Computed values

Task: estimate the DD-RSH-CAM with spin-orbit coupling result for Li3Zn2Be8B3O16 (space group P-4).
Answer: offset of the lowest direct gap above the band gap calculated with DD-RSH-CAM 0.00 eV